Simulation summary

SrPdAgSn2 [I-4m2] was studied in r2SCAN, where its mass per unit volume equals 7.25 g/cc.